Simulation summary

RbMgAsBr5Cl (P1) by DFT (LDA) -> enthalpy of mixing ΔH_mix from the P312 end members RbMgAsCl6 and RbMgAsBr6 -1.448 meV/atom